DFT results

O3* → O2* + O* on Ru(10-15) at a TMM precoverage of 2.2 nm⁻², 1.35 nm² cell, tmm: trimethylenemethane / harmonic transition-state theory on optB88-vdW//rev-vdW-DF2 (remark: the same calculation in rev-vdW-DF2 missed its lab check on clean surfaces' barriers; the layer has a lower arrangement that the search missed; the layer rearranges into a higher form than its reference, and a lower one may exist; the search may have missed a lower arrangement of the layer; the barrier may be far too high, as the top wasn't joined to the reactant; any barrier to entering the layer is left out; no saddle, as the path falls straight to the products; further bonds break past the saddle) / log10 γ (reaction probability per gas-phase collision with the surface, no blocking by the layer, 300 °C) 0.0